We ran r2SCAN+rVV10 on AlSCl7 (space group Pc, #7) and found that its heat of formation is -1.1 eV/atom. When La2Rh2Sn (space group Immm, #71) is calculated with r2SCAN meta-GGA, the DOS at EF with SOC is 0.83 per eV per atom. When Sr2Ni4ZnAs3 (space group P-4m2) is calculated with r2SCAN meta-GGA, the Zn quadrupolar coupling magnitude is 6.56 MHz and the highest-frequency Zn NQR line is 1.97 MHz. We ran r2SCAN meta-GGA on YZrPd4Al2 (space group P-6m2, #187) and found that its color coordinate L* is 68, its a* is 4, its b* coordinate in CIELAB colour space is -8 and its CIELAB chroma C* is 9. When ZrRuGa (space group P-62m) is calculated with r2SCAN meta-GGA, the heat of formation is -0.7 eV/atom. When BaMg2Ag (space group Cmcm, #63) is calculated with r2SCAN meta-GGA, the real part of the dielectric function at 633 nm is -2.7 and the ε2 at 633 nm is 16. When K4Y3ScO8 (space group R-3m, #166) is calculated with r2SCAN meta-GGA, the average net Bader charge per K atom is 0.81 e, the average net Bader charge per Y atom is 2.16 e, the average net Bader charge per Sc atom is 2.07 e and the average net Bader charge per O atom is -1.47 e. We ran r2SCAN+U on Rb2InPuCl6 (space group P21/c) and found that its unsigned on-site spin magnetic moment (Pu, w/ SOC) is 4.55 μ_B and its total ms (with SOC) is 4.85 μB per formula unit.